DFT results

Within PET-OMAD-S (machine-learned potential), an As-for-Ge substitution (next to 2 Ge and 2 Sn) in ordered Sn0.5Ge0.5 (Cm) (1 in 18) is found to have a ΔE_sub of 0.13 eV.